Computed values

r²SCAN run on 3C-SiC (F-43m), W on Si's site, neutral, 2 unpaired electrons finished: tungsten–carbon distance for the 4 closest carbon neighbors = 2.03 Å, W–C bond-stretching force constant (4 nearest C neighbours) = 13.2 eV/Å²